Computed values

W2MoS6, sheet, uniaxial ε = +4.8% along the shortest lattice translation by HSE03 -> calculated smallest direct gap 1.987 eV
InAl2As3 (P3m1), under uniaxial strain of +0.8% in the [0001] direction by GW (G₀W₀@PBE) -> calculated smallest direct gap 1.264 eV